First-principles data

According to r2SCAN + a Boltzmann size-effect model, L12 LuGa3 ((111) single crystal, transport along [10-1], fully diffuse surface scattering (p = 0)) (remark: not checked against measurements; its bulk resistivity comes from a calculation that missed its lab check) has a square-wire resistivity at 295 K (5 nm wide) of 28.6 μΩ cm, a square-wire resistivity at 295 K (10 nm wide) of 20.7 μΩ cm and a square-wire resistivity at 295 K (20 nm wide) of 16.5 μΩ cm.

At the r2SCAN + a Boltzmann size-effect model level, B19 AuCd (Pmma, No. 51) ((111) single crystal, transport along [1-10], fully diffuse surface scattering (p = 0)) (remark: not checked against measurements; its bulk resistivity comes from a calculation that missed its lab check) shows a square-wire resistivity at 295 K (5 nm wide) of 23.1 μΩ cm, a square-wire resistivity at 295 K (10 nm wide) of 15.2 μΩ cm and a square-wire resistivity at 295 K (20 nm wide) of 11.1 μΩ cm.

According to PBEsol + a Boltzmann size-effect model, B2 ScPd (grain-boundary-free, perfectly rough surfaces (p = 0), orientationally averaged) (remark: not checked against measurements; its bulk resistivity comes from a calculation that missed its lab check) has a square-wire resistivity at 295 K (5 nm wide) of 27.3 μΩ cm, a square-wire resistivity at 295 K (10 nm wide) of 19.1 μΩ cm, a square-wire resistivity at 295 K (20 nm wide) of 15.1 μΩ cm and a square-wire resistivity at 295 K (50 nm wide) of 12.9 μΩ cm.

According to r2SCAN + a Boltzmann size-effect model, Al2CuMg (Cmcm, No. 63) (monocrystalline with (110) top facet, current flow in the plane of that facet and normal to [1-10], zero surface specularity) (remark: not checked against measurements; its bulk resistivity comes from a calculation that missed its lab check) has a square-wire resistivity at 295 K (5 nm wide) of 20.3 μΩ cm, a square-wire resistivity at 295 K (10 nm wide) of 13.0 μΩ cm and a square-wire resistivity at 295 K (20 nm wide) of 9.18 μΩ cm.

According to PBEsol + a Boltzmann size-effect model, YRu2Si2 (I4/mmm, No. 139) (grain-boundary-free, perfectly rough surfaces (p = 0), orientationally averaged) (remark: not checked against measurements; its bulk resistivity comes from a calculation that missed its lab check) has a square-wire resistivity at 295 K (5 nm wide) of 41.7 μΩ cm, a square-wire resistivity at 295 K (10 nm wide) of 28.5 μΩ cm, a square-wire resistivity at 295 K (20 nm wide) of 21.8 μΩ cm and a square-wire resistivity at 295 K (50 nm wide) of 18.0 μΩ cm.

At the r2SCAN + a Boltzmann size-effect model level, Al8Mo3 (C2/m, No. 12) (monocrystalline with (111) top facet, current flow in the plane of that facet and normal to [1-10], zero surface specularity) (remark: not checked against measurements; its bulk resistivity comes from a calculation that missed its lab check; it has a gap in HSE06, so may be no metal) shows a square-wire resistivity at 295 K (5 nm wide) of 1220 μΩ cm, a square-wire resistivity at 295 K (10 nm wide) of 742 μΩ cm and a square-wire resistivity at 295 K (20 nm wide) of 489 μΩ cm.

According to r2SCAN + a Boltzmann size-effect model, L12 TaRh3 ((111) single crystal, transport along [10-1], fully diffuse surface scattering (p = 0)) (remark: not checked against measurements; its bulk resistivity comes from a calculation that missed its lab check) has a square-wire resistivity at 295 K (5 nm wide) of 28.9 μΩ cm, a square-wire resistivity at 295 K (10 nm wide) of 18.7 μΩ cm and a square-wire resistivity at 295 K (20 nm wide) of 13.4 μΩ cm.

At the r2SCAN + a Boltzmann size-effect model level, Pt2CuIn (P4/mmm, No. 123) (grain-boundary-free, perfectly rough surfaces (p = 0), orientationally averaged) (remark: not checked against measurements; its bulk resistivity comes from a calculation that missed its lab check) shows a square-wire resistivity at 295 K (5 nm wide) of 39.4 μΩ cm, a square-wire resistivity at 295 K (10 nm wide) of 23.6 μΩ cm, a square-wire resistivity at 295 K (20 nm wide) of 15.5 μΩ cm and a square-wire resistivity at 295 K (50 nm wide) of 10.6 μΩ cm.